Computed values

At the GGA-PBEsol level, a supported Pd_2 cluster on NH2- and NH-covered β-Si3N4(10-10) (4.5 and 4.5 per nm², respectively) (not reacted with the substrate) (remark: the same calculation in r2SCAN+rVV10 missed its lab check) shows a total energy difference, heaped or upright configuration minus flat-lying configuration of 0.43 eV.